DFT results

PBE run on β-Sn3N4 [P63/m], oxygen-on-nitrogen substitution (ON) (site 1 of 2), on 1 of 16 sublattice sites (remark: doubtful) finished: net magnetic moment of the simulation cell (spin only) = 0.002 μB, highest spin magnetic moment among all atomic sites = 0.000 μB